Computed values

r2SCAN meta-GGA run on TiPdAg (P4/nmm) finished: imaginary dielectric function ε2 (interband only) at 0.5 eV = 76, imaginary dielectric function ε2 (interband only) at 0.75 eV = 62, imaginary dielectric function ε2 (interband only) at 1 eV = 41, imaginary dielectric function ε2 (interband only) at 1.25 eV = 35, imaginary dielectric function ε2 (interband only) at 1.5 eV = 29, imaginary dielectric function ε2 (interband only) at 2 eV = 25
r2SCAN meta-GGA run on ordered W0.5Mo0.5Si2 (No. 123) finished: imaginary dielectric function ε2 (interband only) at 0.5 eV = 2.4, imaginary dielectric function ε2 (interband only) at 0.75 eV = 2.0, imaginary dielectric function ε2 (interband only) at 1 eV = 2.6, imaginary dielectric function ε2 (interband only) at 1.25 eV = 4.0, imaginary dielectric function ε2 (interband only) at 1.5 eV = 7.0, imaginary dielectric function ε2 (interband only) at 2 eV = 7.1
r2SCAN+rVV10 run on Tl3(SeH)4 (No. 2) finished: imaginary dielectric function ε2 (interband only) at 0.5 eV = 1.4, imaginary dielectric function ε2 (interband only) at 0.75 eV = 1.7, imaginary dielectric function ε2 (interband only) at 1 eV = 2.4, imaginary dielectric function ε2 (interband only) at 1.25 eV = 1.7, imaginary dielectric function ε2 (interband only) at 1.5 eV = 2.1, imaginary dielectric function ε2 (interband only) at 2 eV = 2.0
r2SCAN meta-GGA run on Mg3RhPt2In3 (No. 189) finished: imaginary dielectric function ε2 (interband only) at 3 eV = 7.7, imaginary dielectric function ε2 (interband only) at 5 eV = 5.7
r2SCAN meta-GGA run on IrCu2Zn (I-4m2) finished: imaginary dielectric function ε2 (interband only) at 0.5 eV = 40, imaginary dielectric function ε2 (interband only) at 0.75 eV = 34, imaginary dielectric function ε2 (interband only) at 1 eV = 37, imaginary dielectric function ε2 (interband only) at 1.25 eV = 31, imaginary dielectric function ε2 (interband only) at 1.5 eV = 22, imaginary dielectric function ε2 (interband only) at 2 eV = 21
r2SCAN+rVV10 run on AuSnGeAs (No. 160) finished: imaginary dielectric function ε2 (interband only) at 0.5 eV = 9.4, imaginary dielectric function ε2 (interband only) at 0.75 eV = 17, imaginary dielectric function ε2 (interband only) at 1 eV = 21, imaginary dielectric function ε2 (interband only) at 1.25 eV = 18, imaginary dielectric function ε2 (interband only) at 1.5 eV = 15, imaginary dielectric function ε2 (interband only) at 2 eV = 14
r2SCAN meta-GGA run on Rh2Ir2Cu (No. 164) finished: imaginary dielectric function ε2 (interband only) at 0.5 eV = 149, imaginary dielectric function ε2 (interband only) at 0.75 eV = 110, imaginary dielectric function ε2 (interband only) at 1 eV = 87, imaginary dielectric function ε2 (interband only) at 1.25 eV = 63, imaginary dielectric function ε2 (interband only) at 1.5 eV = 41, imaginary dielectric function ε2 (interband only) at 2 eV = 28
r2SCAN meta-GGA run on MgZrPdAu (F-43m) finished: imaginary dielectric function ε2 (interband only) at 3 eV = 8.2, imaginary dielectric function ε2 (interband only) at 5 eV = 9.2